First-principles data

RbKAuAs in P21/m was studied in MACE-MPA-0 (machine-learned potential), where its arithmetic mean of the Voigt and Reuss shear moduli equals 7.08 GPa, its isotropic Young's modulus in the Voigt–Reuss–Hill (VRH) scheme equals 18.86 GPa, its isotropic Poisson ratio (VRH) equals 0.331, its aggregate compressional wave velocity VP equals 2.349 km s⁻¹, its vt (polycrystal) equals 1.180 km s⁻¹ and its Debye temperature derived from elastic moduli equals 123.7 K. Pt5Sn in P-1 was studied in HSEsol, where its V/N equals 15 Å³ per atom. LaYO2 in R-3m was studied in r2SCAN, where its arithmetic mean of the Voigt and Reuss shear moduli equals 43.67 GPa, its isotropic Young's modulus in the Voigt–Reuss–Hill (VRH) scheme equals 114.3 GPa, its elastic constant C11 equals 144.7 GPa, its elastic constant C12 equals 61.68 GPa, its elastic constant C13 equals 70.29 GPa and its elastic constant C33 equals 219.2 GPa. CsK2P in Fm-3m (at the lattice parameters of RbK2P) was studied in HSE06, where its calculated band gap Eg equals 2.2 eV. Al2In2N2PAs in P1 was studied in HSE06, where its V/N equals 17 Å³ per atom. Within HSE06, HfSi6C2Ge5 in R3m is found to have a V/N of 19 Å³ per atom. Within PBEsol, CaZn7O8 in P3m1 (+1.5% biaxial strain in the (10-10) plane) (remark: doubtful) is found to have a static dielectric constant ε0 of 10. Within B3LYP+SOC, Ag2CdSiSe4 in I-42m is found to have a calculated band gap Eg of 1.4 eV. Within PET-MAD-S 1.6 (machine-learned potential), HfNbCu in P4/nmm (on the lattice of HfMoCu) is found to have a wavenumber of the lowest-lying optical phonon at the Brillouin zone centre (negative if imaginary) of 67.08 cm⁻¹. Within HSE06, BaIr2BAs in I4mm is found to have a formation enthalpy of -0.7 eV atom⁻¹. V2WSi6 in C222 was studied in rev-vdW-DF2, where its DOS within ~0.2 eV of EF equals 0.446 states/eV per atom. Within PBEsol, InAl4N5 in R3m is found to have an electron effective mass of 0.28 m0. Within SCAN+rVV10, Mn2InGe in P4/mmm (remark: doubtful: it relaxed to a cell whose proportions differ from the given one's by over 8%) is found to have a V/N of 16 Å³ per atom. RuPt2Zn in I-4m2 was studied in HSE06, where its DOS within ~0.2 eV of EF equals 0.418 states/eV per atom and its Fermi velocity averaged over the Fermi surface equals 3.217 10⁵ m/s. Within r2SCAN, MgP2O6 (magnesium metaphosphate) in C2/m is found to have a formation enthalpy of -2.3 eV atom⁻¹. Within r2SCAN+rVV10, Hf6VMoSi4 in C2/m (remark: doubtful: the average over energy may be far from the value at the Fermi level itself, and can even change the other way) is found to have a DOS within ~0.4 eV of EF of 0.608 states/eV per atom. Within PBEsol, HfPS in P4/nmm (remark: without LO-TO splitting) is found to have a maximum zone-center phonon frequency (no LO-TO splitting) of 370 cm⁻¹. Within r2SCAN, Al2NP in R3m ((0001) biaxial strain, ε = -3%) is found to have a (0001) out-of-plane strain of 1.391 %. Within N12, MgLaCu2P2 in P-3m1 (remark: doubtful: it relaxed to a cell whose proportions differ from the given one's by over 8%) is found to have a V/N of 16 Å³ per atom. Ba2CaWO6 (barium calcium tungsten oxide) in C2/m (+2% uniaxial strain parallel to [001]) was studied in r2SCAN, where its unit-cell parameter a equals 10.32 Å, its cell parameter along the b axis equals 5.892 Å, its lattice parameter c equals 6.081 Å, its mass per unit volume equals 6.598 g/cm³, its mean nearest-neighbour distance equals 2.136 Å and its shortest Ba–neighbor distance in the first coordination shell equals 2.789 Å. Within LDA, ordered Sc0.5Al0.5N in P4/nmm (remark: doubtful: it includes the strain energy of another functional's geometry) is found to have a formation enthalpy of -1.9 eV atom⁻¹. Within HSE06, MgAgAl in Cmcm (at the lattice parameters of MgCuAl) is found to have a calculated band gap Eg of 0.0 eV. Within HSE06, HfZr3Zn2 in P4mm (on the lattice of HfZr3Cu2) (remark: without LO-TO splitting) is found to have a maximum zone-center phonon frequency (no LO-TO splitting) of 219 cm⁻¹. BaIn2PbCl6 in R3 (on the lattice of SrIn2PbCl6) was studied in HSE06, where its wavenumber of the lowest-lying optical phonon at the Brillouin zone centre (negative if imaginary) equals 39.84 cm⁻¹. Fe5Al4Si in P4/mmm was studied in PBEsol, where its unit-cell parameter a equals 2.813 Å, its lattice parameter c equals 14.17 Å, its mass per unit volume equals 6.148 g/cm³, its mean nearest-neighbour distance equals 2.429 Å, its shortest Fe–neighbor distance in the first coordination shell equals 2.372 Å and its longest Fe–neighbour distance in the first coordination sphere equals 2.913 Å. W2RuNi in Pmm2 (-1% uniaxial strain parallel to [001]) was studied in PET-OMat-S (machine-learned potential) (remark: without LO-TO splitting), where its maximum zone-center phonon frequency (no LO-TO splitting) equals 229 cm⁻¹. HfGeO4 (hafnium germanate) in C2221 was studied in vdW-DF-cx, where its electron effective mass equals 0.59 m0. AlB2 (aluminium diboride) in P6/mmm (-1% uniaxial strain parallel to [0001]) was studied in rSCAN, where its DOS within ~0.2 eV of EF equals 0.113 states/eV per atom. Co2CrS4 in P-42m was studied in rVV10 (remark: without LO-TO splitting), where its maximum zone-center phonon frequency (no LO-TO splitting) equals 466 cm⁻¹. Within HSE03, ordered Si0.5Sn0.5 in R-3m is found to have a calculated band gap Eg of 0.0 eV. Within optB88-vdW, In3BAl2Sb6 in Pmm2 (remark: doubtful: it includes the strain energy of another functional's geometry) is found to have a formation enthalpy of 0.0 eV atom⁻¹. NaLiHgSiSe4 in I-4 was studied in r2SCAN, where its static dielectric constant ε0 equals 12.